Calculations on VF3 in Pm-3m, #221 with DFT (PBEsol) yield a lowest optical phonon at the zone centre (negative if imaginary) of 181.4 cm⁻¹.

Calculations on CsMgAgS2 in Cmme, #67 with HSE06 hybrid DFT yield a computed band gap of 3.4 eV.

Calculations on BeZn2S2Se in I-4m2, #119 with PBEsol on HSE06 bands + spin-orbit coupling yield an electron mobility at 300 K (mean over directions) of 458.6 cm²/(V s), an electron mobility at 300 K (in the basal plane) of 458.6 cm²/(V s), an electron mobility at 300 K (along c) of 458.6 cm²/(V s), a hole mobility at 300 K (mean over directions) of 86.84 cm²/(V s), a hole mobility at 300 K (in the basal plane) of 97.43 cm²/(V s) and a hole mobility at 300 K (along c) of 65.65 cm²/(V s).

Calculations on CuC4N2H4Cl2 in C2/m, #12 (at 3 GPa) with PBEsol+SOC yield a largest spin moment on one atom of 0.509 μB and a largest orbital moment on one atom, in size of 0.019 μB.